Computed values

SeTeW, nanosheet, isotropic in-plane strain of +2.4% | HSE06@PBE | CBM depth below vacuum 3.5 eV
trigonal Ga4SSe3 (No. 156) | HSE06@PBE | theoretical E_gap 1.7 eV
Na2Ti3Cl8 (R3m) | r2SCAN (remark: doubtful) | electron effective mass 5.00 m0
YScGa2N4 (Cm) | r2SCAN | volume per atom 12 Å³/atom
rhombohedral silver chromium diselenide (No. 166) | PBE | calculated density 6.567 g/cm^3 | mean NN distance 2.649 angstrom | cell length a 3.717 angstrom | cell length c 20.15 angstrom | mean distance d_avg of the 6 nearest atoms from the Ag site 2.901 angstrom
TiMoCo (Ima2), +2.4% biaxial strain in the (100) plane | RPBE | DOS near EF (about ±0.2 eV) 1.088 states/eV per atom
Co4GeSi3 (P21), +1% uniaxial strain along [001] | PBEsol (remark: doubtful) | DOS near EF (about ±0.4 eV) 0.374 states/eV per atom
cubic perovskite barium titanate, (001) biaxial strain, ε = +1.6% | GW (G₀W₀@PBE) | theoretical E_gap 2.9 eV; vs measured: unstrained BaTiO3 (Pm-3m): band gap 3.41 eV (thermal gap from high-temperature equilibrium conductivity (above 600 C), conductivity minimum vs PO2)
orthorhombic cobalt digermanide (No. 64), (001) biaxial strain, ε = +0.5% | AM05 | DOS near EF (about ±0.4 eV) 0.420 states/eV per atom
rhombohedral LaO6SbSc2 (No. 155) | PBE | theoretical smallest valence-to-conduction band gap at the same k-point 1.181 eV
orthorhombic hafnium zirconium titanium oxide (HfZr2TiO8) (No. 25) | PBE | theoretical E_gap 2.3 eV
hexagonal potassium antimonide (No. 194), (0001) biaxial strain, ε = -1% | PBEsol | strain perpendicular to the (0001) plane 0.283 %
trigonal GeSSe3Sn (No. 156) | HSE06@PBE | theoretical smallest valence-to-conduction band gap at the same k-point 1.109 eV
cubic hafnium cobalt germanide (Hf4Co7Ge6) (No. 229) | LDA | DOS near EF (about ±0.4 eV) 0.474 states/eV per atom
rock-salt barium oxide (No. 225) | r2SCAN | calculated density 5.890 g/cm^3 | mean NN distance 2.785 angstrom | cell length a 5.571 angstrom | mean distance d_avg of the 6 nearest atoms from the O site 2.785 angstrom; vs measured: density 5.992 g/cm³, a = 5.524 Å
Sc4In3YN8 (Pm) | r2SCAN | orientationally averaged effective hole mass (harmonic average) 0.628 m0